First-principles data

1. PdPtSe4 [#12]: LDA electronic density of states near the Fermi level (within about 0.2 eV) 0.372 states/eV per atom
2. TaHfGe [#139]: SOGGA (remark: doubtful: it includes the strain energy of another functional's geometry) formation energy from the elements -0.65 eV per atom
3. LiCNS [#62]: r²SCAN V/N 15.1 Å3/atom
4. Co11Pb4Si [Pm-3m]: r²SCAN electronic density of states near the Fermi level (within about 0.4 eV) 0.573 states/eV per atom, DOS spin polarization near EF -42.55 %, maximum local spin moment 2.042 Bohr magnetons
5. Co12Sc2P7 [#174], neutral cobalt on the scandium site (12-fold site), 42-atom simulation cell: HSE (remark: doubtful: the average over energy may be far from the value at the Fermi level itself, and can even change the other way) electronic density of states near the Fermi level (within about 0.4 eV) 0.183 states/eV per atom, DOS spin polarization near EF 58.82 %
6. VLiSe2 [#160]: LDA (remark: doubtful) me* 0.94 m₀
7. RbSbTe2 [R3m]: r²SCAN calculated largest eigenvalue gap in the neighborhood of the Fermi level 0.878 eV, calculated E_LUMO − E_HOMO 0.878 eV
8. (11-20) InV4C2As surface [#187], d_slab = 7.6 Å: r2SCAN+SOC electronic density of states near the Fermi level (within about 0.2 eV) 0.786 states/eV per atom
9. ordered WSi1.5Ge0.5 [#38]: r²SCAN formation energy from the elements -0.18 eV per atom
10. HfVZrCrN4 [Pmm2]: r²SCAN V/N 10.6 Å3/atom
11. (11-20) ScKO2 surface [#194], d_slab = 6.4 Å: r2SCAN+D3(BJ) EA 0.67 eV
12. CdHg4Zn3S8 [P3m1], neutral Hg vacancy (site 2 of 4), 48-atom cell: HSE (remark: doubtful) calculated largest eigenvalue gap in the neighborhood of the Fermi level 0.856 eV, total spin moment per cell 0.000 Bohr magnetons
13. HfN [#194]: r²SCAN formation energy from the elements -1.97 eV per atom [experimental value: HfN (B1, Fm-3m): formation enthalpy = -88.2 kcal/mol (298 K)]
14. Rh3Mn2Mg [#123]: r2SCAN+rVV10 electronic density of states near the Fermi level (within about 0.2 eV) 0.900 states/eV per atom, DOS spin polarization near EF 61.88 %, maximum local spin moment 3.768 Bohr magnetons
15. Cu3AsS4 [I-42m], N substituting for S, 1 in 16: MACE-MPA-0 (machine-learned potential) energy of substitution 1.67 eV
16. (010) AlAgZr surface [#63], d_slab = 8.0 Å: GGA-PBEsol work function 4.58 eV